Simulation summary

[r²SCAN+rVV10] β-ZrF₄(1̄11) surface, ligand transfer F* + SiBr4 → Br* + SiFBr3, which hands Br to a top Zr atom (originally bonded to 6 F), 1.80 nm² slab cell: length of the Br–Zr bond formed in the reaction, in the product geometry = 2.48 Å